Simulation summary

When a C atom (bonded to 3 H and N; one of 4 alike) of intact adsorbed SiMe2(NMe2)2 on a-Al₂O₃ (7.2 F/nm²) (coverage 0.90 per nm²) is calculated with r2SCAN+rVV10 (remark: one small patch, and a learned potential made the glass; the surface is metastable, as it has a lower form), the shortest C–H bond is 1.09 Å, the maximum C–H bond length is 1.10 Å, the bond length d(C-N) is 1.49 Å and the height above the topmost non-hydrogen atom of the adsorbate-free surface is 1.0 Å.
We ran r2SCAN+rVV10 on a C atom (in C6H18AlN3; bonded to 3 H and N; C-N 1.49 Å; one of 2 alike) of reacted Al(NMe2)3 (inserted into a surface Ge-Si bond) on Si₀.₅Ge₀.₅(100)-2×1 with 1 ML of H (one on every dimer atom) (coverage 0.82 per nm²) (remark: one random arrangement of the alloy; other products may be lower) and found that its shortest C–H bond is 1.09 Å, its maximum C–H bond length is 1.10 Å and its height above the topmost non-hydrogen atom of the adsorbate-free surface is 2.4 Å.
We ran r2SCAN+rVV10 on a C atom (bonded to 3 H and Al, and to Hf of the surface) of intact adsorbed AlMe3 on clean (-111) face of HfO₂ in the monoclinic phase (coverage 0.76 per nm²) and found that its shortest C–H bond is 1.09 Å, its maximum C–H bond length is 1.10 Å, its bond length d(C-Al) is 2.10 Å, its adsorbate–substrate bond distance d(C–Hf) is 2.52 Å and its height above the topmost non-hydrogen atom of the adsorbate-free surface is 1.6 Å.
When a C atom (in C6H13O3V; bonded to 3 H and C; C-C 1.49 Å; one of 2 alike) of the adsorbed product of the step O-VO(OiPr)2* + H → O-VO(OiPr)(OCMe2)* + H2 (earlier: VO(OiPr)3 binds at O-H and loses OiPr as iPrOH) on α-cristobalite SiO₂(101) surface with 4.9 single silanol groups per nm² (coverage 0.61 per nm²) is calculated with r2SCAN+rVV10 (remark: the product may have lower forms), the shortest C–H bond is 1.09 Å, the maximum C–H bond length is 1.10 Å and the height above the topmost non-hydrogen atom of the adsorbate-free surface is 1.7 Å.